1. Ga dangling bond with N_3 back-bonding and an added O, near the Si3N4/GaN interface on the polar faces, 0.6 Å into the GaN from interface 1, the Ga face, (0001), of GaN against Si3N4: HSE (remark: one site in one model; the site was built around H, so may be tight; a lower structure may be missing; the passivant also bonds to other atoms; the defect moves or rebonds away from this site; not checked against measurements) reaction energy ΔE of passivation by atom exchange with O2 molecules, for a Fermi level in the middle of the GaN band gap (ΔE < 0 if exothermic) -2.86 eV, passivation reaction energy (negative if exothermic) from H2O, releasing H2 (Fermi level at mid-gap of GaN) -0.24 eV
2. bare m-ZrO2(-111) surface, C atom (in C9H21O3Ti; bonded to H, O and 2 C; one of 3 alike) of reacted Ti(OiPr)4 (split into C9H21O3Ti (on O and Zr) and C3H7O (on Zr)), coverage 0.56 per nm²: PBEsol ΔSCF on r²SCAN+rVV10 geometries (remark: not checked against measurements; other products may be lower) core-level C 1s binding-energy shift (relative to C bonded to H, O and 2 C in gaseous Ti(OiPr)4) -0.22 eV